DFT results

Compound	System	Functional	Remark	Result
the reaction H2* → 2 H* on Al-terminated θ-CuAl2(001) precovered with 15.7 Al per nm²	1.46 nm² cell	rev-vdW-DF2	this method missed its lab check on clean surfaces' barriers; the surface itself rearranges	E_a,rev (from separately adsorbed products) 0.83 eV; transition-state level on the energy profile, with the gas-phase reactant as zero 0.67 eV; TS energy shift, covered minus clean surface, gas-referenced 0.09 eV
the reaction HCOOH* → CHOH* + O* on Mo(110) precovered with 5.3 Br per nm²	1.12 nm² cell	rev-vdW-DF2	this method missed its lab check on clean surfaces' barriers; the layer rearranges into a higher form than its reference, and a lower one may exist; an adsorbed state may be short-lived; the barrier may be too high, as the path starts above the reactants' lowest state	E_a,rev (from separately adsorbed products) 1.21 eV
breakdown of RuCl2(CO)2* into RuCl2(CO)* and CO* on an Ru(0001) surface carrying a preadsorbed Cl layer of 5.9 atoms per nm²	1.02 nm² cell	rev-vdW-DF2	this method missed its lab check on clean surfaces' barriers; an adsorbed state may be short-lived; the barrier may be too high, as the path starts above the reactants' lowest state; the saddle has no imaginary mode on a rigid slab; the barrier may be too low, as DFT didn't follow the whole path; an earlier saddle may be higher	E_a,rev (from separately adsorbed products) 1.49 eV
the reaction Si3H8* → SiH3SiH2SiH2* + H* on Si-terminated C54-TiSi2(111) precovered with 10.3 Cl per nm²	1.36 nm² cell	optB88-vdW//rev-vdW-DF2	the same calculation in rev-vdW-DF2 missed its lab check on clean surfaces' barriers; the surface itself rearranges; the layer rearranges into a lower form than its reference; an adsorbed state may be short-lived; the layer has a lower arrangement that the search missed; counts from the reactant's rearranged layer; the top may be too high, as its layer is in a higher form than the reactant's; may include a further rebuilding of the surface	E_a,rev (from separately adsorbed products) 1.85 eV
elementary step CHC* → C2* + H* on CoSi(100) (Co/Si termination, Si precoverage 13.7 nm⁻²)	1.17 nm² cell	optB88-vdW//rev-vdW-DF2	the same calculation in rev-vdW-DF2 missed its lab check on clean surfaces' barriers; the surface itself rearranges; the layer rearranges into a higher form than its reference, and a lower one may exist	E_a,rev (from separately adsorbed products) 1.34 eV
reaction ScCl* → Sc* + Cl* on Al/Sc-terminated Al3Sc(111) precovered with 12.1 N per nm²	1.16 nm² cell	RPBE//rev-vdW-DF2	the surface itself rearranges; the layer rearranges into a higher form than its reference, and a lower one may exist; the layer rearranges into a lower form than its reference; the layer has a lower arrangement that the search missed; the barrier may be too high, as the path starts above the reactants' lowest state; may include a further rebuilding of the surface	E_a,rev (from separately adsorbed products) 1.10 eV
H transfer to the surface (SiHCl3* → SiCl3* + H*) on the Si-terminated (112) slab of tetragonal MoSi2 with a preadsorbed O layer of 12.1 atoms nm⁻²	1.24 nm² cell	r²SCAN+rVV10//rev-vdW-DF2	the same calculation in rev-vdW-DF2 missed its lab check on clean surfaces' barriers; the surface itself rearranges; the layer rearranges into a lower form than its reference; the layer has a lower arrangement that the search missed; may include a further rebuilding of the surface; only an estimate, as no saddle converged	E_a,rev (from separately adsorbed products) 1.45 eV
CH3OH* → CH2OH* + H* on Rh(111) precovered with 9.9 CO/nm²	1.01 nm² cell	RPBE//rev-vdW-DF2	the barrier may be too high, as the path starts above the reactants' lowest state	E_a,rev (from separately adsorbed products) 0.18 eV; TS energy shift, covered minus clean surface, gas-referenced 0.49 eV